Calculated properties

| formula | system | functional | remark | result |
|---|---|---|---|---|
| bare, unpassivated (110) In$_{0.5}$Ga$_{0.5}$As | F atom (in F3S, which has no bond to the surface; bonded to S; F-S 1.58 Å) of reacted SF6 (split into F3S (with no bond to the surface), F (on In), F (on As) and F (on Ga)), adsorption density 0.69 nm⁻² | r²SCAN on r²SCAN+rVV10 geometries | the alloy is an ordered stand-in; other products may be lower; less sure, as electrons probably drifted into a level that the hole pulls down | Bader charge of F (with the core hole, counting its charge) 0.04 e; adsorbate's gain of Bader electrons with the core hole (which overstates the charge transfer) 0.29 |
| AlN(0001), with three F for every four top Al atoms | surface F atom (bonded to Al, and to Al of the adsorbate; 0.1 Å below the adsorbate-free surface's top heavy atom) beside intact adsorbed AlMe2Cl, coverage 1.00 per nm² | r²SCAN on r²SCAN+rVV10 geometries | the slab has an unscreened polarization field; at best metastable, as a reacted form is lower; a bond of the surface opens | Bader charge of F (ground state) -0.89 e; Bader charge of F (with the core hole, counting its charge) -0.07 e |